First-principles data

ScGaO3 in C2/m by GGA-PBEsol -> lowest optical phonon at the zone centre (negative if imaginary) -208.6 cm⁻¹, mean electronic relative permittivity 4.485, long-wavelength refractive index (mean over directions) 2.118
NbPt3 in Pm-3m, +0.5% biaxial strain in the (001) plane by GGA-PBEsol -> lowest optical phonon at the zone centre (negative if imaginary) 103.3 cm⁻¹
orthorhombic LaIrPt in Imma by SevenNet-l3i5 (machine-learned potential) -> lowest optical phonon at the zone centre (negative if imaginary) 52.72 cm⁻¹
rhombohedral BiAlF₆ in R3̄, under 16 GPa pressure by PET-MAD-S 1.6 (machine-learned potential) -> lowest optical phonon at the zone centre (negative if imaginary) 66.97 cm⁻¹
cubic WRu₂Zn in Fm3̄m, under 7.5 GPa pressure by PET-OMat-S (machine-learned potential) -> lowest optical phonon at the zone centre (negative if imaginary) 140.5 cm⁻¹
IrPdCuAl in F-43m by GAM -> lowest optical phonon at the zone centre (negative if imaginary) 167.4 cm⁻¹
tetragonal Ti₄IrAg in P4/mmm, under 8 GPa pressure by GGA-PBEsol -> lowest optical phonon at the zone centre (negative if imaginary) 94.60 cm⁻¹
tetragonal Y₄TiAl₅ in P4/mmm by GGA-PBEsol -> lowest optical phonon at the zone centre (negative if imaginary) 71.83 cm⁻¹